Compound	Case	Functional	Remark	Reaction threshold energy from thermochemistry at 0 K [eV]
polar dissociation of an isolated Ir(OH)3 molecule to Ir(OH)2⁺ and OH⁻ by electron impact	-	r2SCAN-D4//ωB97X-D3(BJ)	not checked against measurements; includes a large, rough spin-orbit shift	10.28
gas-phase dissociative electron attachment e⁻ + TiMe4 → TiMe3 + CH3⁻	-	r2SCAN-D4//ωB97X-D3(BJ)	not checked against measurements	2.81
F⁻ + SbOF2⁺ ion-pair channel of gas-phase SbOF3 under electron impact	-	B2GP-PLYP-D3(BJ)//ωB97X-D3(BJ)	not checked against measurements; a ground state's spin is unsure	11.47
ionizing electron–molecule collision e + Cu(OAc) → OAc + Cu⁺ + 2e in the gas phase	-	PBE0-D3(BJ)//ωB97X-D3(BJ)	not checked against measurements	11.16
the gas-phase dissociative ionization e⁻ + 1,3-C4H6 → CH2CHCCH2⁺ + H + 2 e⁻	parent molecule: 1,3-butadiene	ωB97M-V//ωB97X-D3(BJ)	-	11.61
RuCl + H⁺ + 2e⁻ channel in the electron ionization of gas-phase RuHCl	-	CCSD(T)//ωB97X-D3(BJ)	not checked against measurements; a ground state's spin is unsure	16.13
dissociative attachment process e + HfCl3(O2CH) → Cl + HfCl2(O2CH)⁻ in the gas phase	-	r2SCAN-D4//ωB97X-D3(BJ)	not checked against measurements	4.20
gas-phase ion-pair formation e⁻ + GaCl2(OPh) → GaCl2⁻ + OPh⁺ + e⁻	-	ωB97M-V//ωB97X-D3(BJ)	not checked against measurements	8.32
the gas-phase dissociative ionization e⁻ + AlMe(NMe2)2 → AlMe(NMe2) + NMe2⁺ + 2 e⁻	-	ωB97M-V//ωB97X-D3(BJ)	not checked against measurements; a ground state's spin is unsure; the ion is taken intact, though it has a lower isomer	12.83
the gas-phase dissociative ionization e⁻ + SiH2(NH2)2 → SiH2(NH2)⁺ + NH2 + 2 e⁻	-	r2SCAN-D4//ωB97X-D3(BJ)	not checked against measurements	11.10
polar dissociation of an isolated Mg(OH)2 molecule to Mg(OH)⁺ and OH⁻ by electron impact	-	CCSD(T)//ωB97X-D3(BJ)	not checked against measurements	10.35
gas-phase ion-pair formation e⁻ + MoCpH(CO)3 → MoCpH(CO)2⁻ + CO⁺ + e⁻	-	B2GP-PLYP-D3(BJ)//ωB97X-D3(BJ)	not checked against measurements	14.44
gas-phase ion-pair formation e⁻ + SnMe3(CH2Ph) → SnMe2(CH2Ph)⁺ + CH3⁻ + e⁻	-	ωB97M-V//ωB97X-D3(BJ)	not checked against measurements	8.93
gas-phase dissociative electron attachment e⁻ + GaMe(OSiH3) → Ga(OSiH3) + CH3⁻	-	B2GP-PLYP-D3(BJ)//ωB97X-D3(BJ)	not checked against measurements	0.80
the gas-phase ion-pair formation e⁻ + OsOF3 → OsOF2⁺ + F⁻ + e⁻	-	B2GP-PLYP-D3(BJ)//ωB97X-D3(BJ)	not checked against measurements	10.06
SiH2(NiPr2) + H⁺ + 2e⁻ channel in the electron ionization of gas-phase SiH3(NiPr2)	-	PBE0-D3(BJ)//ωB97X-D3(BJ)	not checked against measurements	17.19
gas-phase dissociative ionization e⁻ + MoO2(OiPr) → MoO(OiPr) + O⁺ + 2 e⁻	-	PBE0-D3(BJ)//ωB97X-D3(BJ)	not checked against measurements	19.99
dissociative attachment process e + SiF3(OCH2CF3) → F + SiF2(OCH2CF3)⁻ in the gas phase	-	r2SCAN-D4//ωB97X-D3(BJ)	not checked against measurements	4.54
gas-phase dissociative ionization e⁻ + MgCp(SMe) → Mg(SMe)⁺ + Cp + 2 e⁻	-	PBE0-D3(BJ)//ωB97X-D3(BJ)	not checked against measurements	10.55
gas-phase ion-pair formation e⁻ + InMe2(OtBu) → InMe(OtBu)⁺ + CH3⁻ + e⁻	-	B2GP-PLYP-D3(BJ)//ωB97X-D3(BJ)	not checked against measurements	8.86
gas-phase dissociative ionization e⁻ + GaMeEt → GaEt + CH3⁺ + 2 e⁻	-	PBE0-D3(BJ)//ωB97X-D3(BJ)	not checked against measurements	11.50
gas-phase dissociative ionization e⁻ + InHMeCl → InHCl + CH3⁺ + 2 e⁻	-	r2SCAN-D4//ωB97X-D3(BJ)	not checked against measurements	12.56
gas-phase dissociative electron attachment e⁻ + GaCl2(NMe3) → GaCl2⁻ + NMe3	-	PBE0-D3(BJ)//ωB97X-D3(BJ)	not checked against measurements	-1.79
SiCl3CHSiCl3 + H⁻ channel of DEA to gaseous CH2(SiCl3)2	parent molecule: bis(trichlorosilyl)methane	CCSD(T)//ωB97X-D3(BJ)	not checked against measurements	3.55